First-principles data

We ran optB88-vdW on rev-vdW-DF2 geometries on an ordered monolayer of the carboxylic acid C7H5F9O2 (R-COOH → RCOO* + H*, R = 1H,1H,2H,2H-perfluorohexyl, H* on a surface anion) on adsorbate-free monoclinic HfO2(-111) surface (3.44 molecules per nm², 3 per cell) (remark: this kind of calculation missed its lab check; such changes were mostly too negative) and found that its WF shift vs. uncoated substrate (flat-band vacuum-level step) is -0.75 eV.
We ran RPBE ΔSCF on r²SCAN+rVV10 geometries on a surface Co atom (bonded to 9 Co, and to 2 F of the adsorbate; 0.1 Å above the adsorbate-free surface's top heavy atom) beside the adsorbed product of the step WF5* → WF4* + F* (earlier: WF6 dissociates at its bond to F) on bare Co(0001) (coverage 1.19 per nm²) (remark: its lab check passed, but had no case like this; the product may have lower forms; about the mean of a spin-split line) and found that its Co 2p3/2 BE shift from the substrate signal is -0.14 eV.
When a Ga atom (bonded to 4 O; 3.70 Å from the defect) at interstitial H (charge -1; as H on metal; nearest metals Zn at 1.6 Å, Ga at 1.9 Å, Ga at 2.9 Å, Ga at 2.9 Å and Ga at 3.0 Å) in a-GaZnO (Ga:Zn = 2:1) is calculated with r2SCAN (remark: such values missed their lab check; a learned potential made the glass; usually not the lowest form at this charge), the ⁷¹Ga quadrupole coupling constant (C_Q) is 13.9 MHz and the quadrupolar asymmetry is 0.84.
We ran r2SCAN on diffusion of the pair of substitutional B and a vacancy on Si sites along the (101) twin boundary in C54 TiSi2 (with a the shortest axis and c the longest) (remark: not checked against measurements) and found that its activation energy for migration along [010] is 1.89 eV, its activation energy for migration along [-101] is 1.65 eV, its lowest-direction migration energy relative to bulk is 0.67 eV and its migration barrier in the easiest direction minus the bulk's, plus the segregation energy is -0.75 eV.
We ran LAK on r²SCAN geometries on a Zn atom (neighbours O at 1.87, 1.94, 2.05 and 2.14 Å; nearest metal Ga at 2.91 Å; 2.15 Å from the defect) at an O vacancy with one H 3.1 Å away (charge 0; as H on metal; the missing O was bonded to 2 In and 2 Ga; the metals nearest to the vacant site are Zn at 2.2 Å, In at 2.2 Å, In at 2.3 Å, In at 2.5 Å and Ga at 3.6 Å) in amorphous phase of In-Ga-Zn-O with 3:2:1 cation stoichiometry (remark: a learned potential made the glass; it may ionize in a larger cell; this form is never the stable one in HSE06) and found that its site-projected s spin magnetisation (PAW sphere) is 0.002 electrons, its p-projected spin density integrated over the atomic PAW sphere is 0.005 electrons and its d-projected spin population within the atomic PAW sphere is 0.013 electrons.
When an O atom (bonded to C, and to Cu of the surface; accepting an H bond from O) of intact adsorbed acetylacetone (enol) on bare Cu(100) surface (coverage 0.99 per nm²) is calculated with r²SCAN ΔSCF on r²SCAN+rVV10 geometries (remark: not checked against measurements), the core-level O 1s binding-energy shift (relative to O bonded to C in gaseous Hacac, after adding the adsorbate-free surface's work function) is -1.87 eV, the initial-state part of the O 1s shift (relative to O bonded to C in gaseous Hacac, after adding the adsorbate-free surface's work function) is 1.04 eV and the final-state (screening) part of the O 1s shift (relative to O bonded to C in gaseous Hacac, after adding the adsorbate-free surface's work function) is -2.91 eV.
We ran HSE06 on Al on C's site next to Al on C's site in C (space group Fd-3m) (in its lowest form at each charge) (remark: the pair may not be bound) and found that its charge-state transition level (0/-1) referenced to the VBM is 4.04 eV, its dε(0/-1)/dP, referenced to the VBM is 10 meV/GPa and its d(EC − ET)/dp, 0/-1 level is -4 meV/GPa.
When SiH3(NMe2) adsorbed on amorphous Ta2O5 with 4.7 OH per nm² (coverage 0.79 per nm², intact) is calculated with HSE06-D3//r²SCAN+rVV10 (remark: not checked against measurements; one small patch, and a learned potential made the glass; the surface is metastable, as it has a lower form), the adsorption energy, defined as E(adsorbate/surface) − E(surface) − E(free adsorbate) is -1.37 eV.
We ran ωB97X-D3(BJ) on the transition state of the gas-phase ligand exchange InH2F + SiH4 → InH3 + SiH3F (singlet path) and found that its breaking indium–fluorine bond distance is 2.19 angstrom, its Mayer bond order of the breaking In–F bond is 0.29, its breaking silicon–hydrogen bond distance is 1.70 angstrom, its Mayer bond order of the breaking Si–H bond is 0.53, its forming In–H bond length is 1.87 angstrom and its In–H Mayer bond order (forming bond) is 0.43.
When the reaction Ti(NMe2)4 → Ti(NMe2)3* + NMe2* (dissociative adsorption) on unpassivated InP(110) surface (1.47 nm² cell) is calculated with r²SCAN+rVV10 (remark: this method missed its lab check on barriers; a higher saddle may lie on the way; the saddle covers only a later part of the step; the saddle covers only part of the step; the saddle may be that of another motion), the reverse reaction barrier is 0.06 eV.
We ran RPBE on r²SCAN geometries on Ta_{Nb} in hexagonal niobium disilicide (space group P6_222) (remark: not checked against measurements) and found that its solution energy of Ta relative to bulk Ta and bulk Nb is 0.23 eV.
When rupture of the Si–O linkage of Si(OSiH3)(OH)F-OSiH3 (a molecular model of SiO2) in water on attack by HO2⁻ (whose O–O linkage stays intact) (3 further explicit waters, etchant at 1 mol/L, associative path) is calculated with PBE0-D3(BJ)/SMD//B3LYP-D4 (remark: this method missed its lab check; the change with temperature is unreliable), the log10 of the per-bond transition state theory rate in s⁻¹ at 80 °C in 1 M etchant is 2.7.
When gaseous YCl2(NiPr2) (name: dichloro(diisopropylamido)yttrium) is calculated with binary-encounter-Bethe (BEB) theory on Hartree-Fock orbitals with an ωB97M-V threshold (remark: not checked against measurements), the maximum total electron ionization cross section σ_max is 27.5 Å² and the E(σ_max) for electron-impact ionization is 74 eV.
We ran binary-encounter-Bethe (BEB) theory on G0W0 levels//ωB97X-D3(BJ) on gaseous TiCl (name: titanium monochloride) (remark: not checked against measurements) and found that its maximum total electron ionization cross section σ_max is 8.77 Å² and its E(σ_max) for electron-impact ionization is 62 eV.
When a free-standing 1.3 nm thick (110) film of Al3Sc (space group Pm-3m) (9 atomic layers, both faces Al-terminated, with 4.2 O atoms/nm² adsorbed in an ordered layer on the top face, 300 K, current along [001], by projection on atomic spheres) is calculated with r2SCAN, the ballistic conductance projected onto the O adsorbate, normalized to the total is 2.9 %, the fraction of the ballistic conductance carried by layer 1 from the top (Al) is 5.2 %, the relative contribution of atomic layer 2 from the top (aluminum and scandium) to the ballistic conductance is 16.1 %, the fraction of the ballistic conductance carried by layer 3 from the top (Al) is 4.6 %, the relative contribution of atomic layer 4 from the top (aluminum and scandium) to the ballistic conductance is 17.5 % and the fraction of the ballistic conductance carried by layer 5 from the top (Al) is 4.9 %.
We ran ωB97M-V without VV10//ωB97X-D3(BJ) on gaseous Co(NH2)(iPr-amd) (name: amido(N,N'-diisopropylacetamidinato)cobalt) (remark: not checked against measurements) and found that its mean static electronic polarizability ⟨α⟩ is 23.2 Å^3.
When the reaction FeI* + Cl* + HI(g) → FeI2* + HCl(g) at a top Fe atom (originally bonded to 5 Cl) on (10-14) FeCl2 (1.50 nm² cell) is calculated with RPBE//r²SCAN+rVV10 (remark: not checked against measurements; its electronic state is in doubt), the ligand uptake energy (negative = exothermic) is -0.07 eV.
We ran r²SCAN+rVV10 on a single In_ad on clean NiSi(010) (standard Pnma setting, b shorter than a and c) (remark: probably depends on the cell's size; the thin slab distorts; the surface is metastable, as it has a lower form) and found that its d(ad–Ni), shortest, most stable site is 2.64 angstrom, its height h at the preferred adsorption site, above the top atom of the clean surface is 1.46 angstrom, its Bader charge in the ground-state adsorption site is 0.41 e and its absolute Hirshfeld spin moment of the adatom at its most stable site is 0.00 Bohr magnetons.
When gaseous Ru(CH3)2Cl2 is calculated with ωB97X-D3(BJ), the dipole moment is 1.45 D.
When the transition state of the gas-phase protolysis Ta(CH3O)3Cl2 + CH3OH → Ta(CH3O)4Cl + HCl (singlet path) is calculated with ωB97X-D3(BJ), the forming H–Cl bond length is 1.35 angstrom and the H–Cl Mayer bond order (forming bond) is 0.80.
When the etch step (*Ge)SiF3 + HF(g) + H2O(g) → *GeH + H2O(g) + SiF4(g) (HF breaking the last Si-Ge back bond, with H2O as the proton's relay) on Ge(111) surface with each topmost Ge atom bonded to one H atom (1.25 nm² cell) is calculated with rev-vdW-DF2//r²SCAN+rVV10 (remark: not checked against measurements; other bonds change too), the overall reaction energy (isolated reactants to isolated products) is -0.92 eV, the E(adsorbed products) − E(separated reactants) is -1.30 eV and the energy change on desorption of both gaseous product molecules is 0.38 eV.
When initially bare rutile GeO2(110), after replacing 1.9 O per nm² by S (1.07 nm² cell) is calculated with r²SCAN+rVV10 (remark: sensitive to the slab's thickness), the number of back bonds broken in the simulation cell is 0.
We ran TASK on arsenic on the gallium site near the Al2O3/In0.5Ga0.5As(110) interface (0.9 Å into the In0.5Ga0.5As from interface 2, the lower (110) face of In0.5Ga0.5As against Al2O3, at a site bonded to 3 As + 1 O) (remark: one site in one model; includes a wider rearrangement of the stack; not converged with the cell's size; the same calculation in HSE06 missed its lab check) and found that its (0/-1) charge transition level above the VBM of In0.5Ga0.5As is 0.65 eV.
When wurtzite GaN doped with 16.7% In on the cation sites ((0001) film at -2% biaxial strain, one quasi-random Ga40In8N48 cell, uniform polarization reversal through the layered hexagonal structure) is calculated with LDA (remark: not checked against measurements), the polarization switching barrier is 648.0 meV per formula unit, the ΔE between final and initial polarization states, E_final − E_initial, with dopants kept on their original sites is 0.2 meV per formula unit and the half the switched polarization along c is 140.1 μC cm⁻².
We ran B2GP-PLYP-D3(BJ)//ωB97X-D3(BJ) on the gas-phase dissociative ionization e⁻ + VO(OEt)3 → V(OEt)3⁺ + O + 2 e⁻ (remark: not checked against measurements) and found that its reaction threshold energy from thermochemistry at 0 K is 13.04 eV.
We ran PBEsol on tetragonal titanium aluminide (space group P4/mmm) (L10 structure, in shear on (001) along [100], other stresses relaxed) and found that its τ_true(γ = 1.4%) is 1.68 GPa, its τ_true(γ = 3.5%) is 4.17 GPa, its τ_true(γ = 7%) is 8.09 GPa, its τ_true(γ = 10.5%) is 11.5 GPa, its τ_true(γ = 14%) is 14.1 GPa and its τ_true(γ = 17.5%) is 15.8 GPa.
When the reaction Hf-O + H2 → Hf-H + H-O of one molecule with one Hf-O bond in amorphous La2Hf2O7 (at one 2.15 Å bond picked for a low transition state and for a low product, with the attacked Hf bonded to 6 O, and the leaving O to 2 Hf and 2 La at angles of 90°, 123° and 126° to the bond) is calculated with PBE0-D3(BJ) on r²SCAN+rVV10 geometries (remark: the same calculation in r2SCAN+rVV10 missed its lab check on reaction energies; a learned potential made the glass; other bonds change too; the search is unsure in glasses with a metal; the energy may include a settling of the glass), the energy of reaction from the separated gas molecule and glass, negative when energetically favored is -0.19 eV.
When the reaction MoCl4* → MoCl3* + Cl* on Mo(321) precovered with 5.4 Si per nm² (1.11 nm² cell) is calculated with RPBE//rev-vdW-DF2 (remark: the top lies below the separated reactants or products), the transition-state energy relative to the gas-phase reactant is -1.89 eV and the change in transition-state energy from the clean surface, with both energies relative to the gas is 1.84 eV.
We ran r²SCAN+rVV10 on the reaction Zn-O + H2 → Zn-H + H-O of one molecule with one Zn-O bond in vitreous ZnSnO3 (at one 2.07 Å bond picked for a low transition state, with the attacked Zn bonded to 4 O, and the leaving O to 3 Zn and 1 Sn at angles of 97°, 111° and 125° to the bond, with the molecule beside it, before it reacts) (remark: a learned potential made the glass; other bonds change too) and found that its interatomic distance from the attacked Zn center to the leaving-group O is 4.25 angstrom, its d(Zn–H) between the attacked atom and the attacking atom from the molecule is 2.66 angstrom, its distance of the transferred hydrogen from the incoming molecule's attacking hydrogen is 0.76 angstrom and its distance of the transferred hydrogen atom from the leaving oxygen atom is 1.93 angstrom.
We ran r2SCAN on an O atom (bonded to 3 Ga; 3.17 Å from the defect) at interstitial H (charge +1; as a hydroxyl; nearest metals Ga at 2.4 Å, Ga at 2.4 Å, Ga at 2.8 Å, Ga at 3.0 Å and Ga at 3.3 Å) in amorphous-phase Ga2O3 (remark: not checked against measurements; a learned potential made the glass; without the cell's charged background, about 0.2 eV higher per unit of positive charge; with the core hole its sign may differ) and found that its initial-state ΔBE(O 1s) vs. the O mean in the defect-free film is 0.30 eV and its initial-state O 1s core-level binding energy shift relative to the same atom in the defect-free structure is 0.21 eV.
When the reaction Co(Me-amd)2* → Co(Me-amd)* + Me-amd* on Si-terminated CoSi2(111) precovered with 5.4 CH3 per nm² (1.49 nm² cell, Me-amd: N,N'-dimethylacetamidinate) is calculated with RPBE//rev-vdW-DF2 (remark: the barrier may be far too high, as the path may not begin at the reactant's lowest pose; the surface itself rearranges; the barrier may be far too high, as the top wasn't joined to the reactant; no saddle, as the path falls straight to the products), the apparent activation energy along the proposed path, relative to the reactant in the gas phase is 0.97 eV.
When Li_{Zn} in monoclinic IGZO (space group P2/m) (Ga and Zn ordered in rows, charge -1, Cs symmetry, atom: the defect's Li, with 4 O as neighbours) is calculated with RPBE at r²SCAN's lattice, the highest single-atom vibrational wavenumber with all other atoms frozen is 474 cm^-1.